Computed values

Within DFT-PBEsol, Ge₃Sn₂Te₅ (space group C2/m, No. 12) (remark: doubtful: the gap is so narrow that the bands may be crossed or inverted) is found to have a computed E_gap of 0.09 eV. K2TiAs2 (space group Ibam) was studied in DFT-PBE, where its computed E_gap equals 0.34 eV.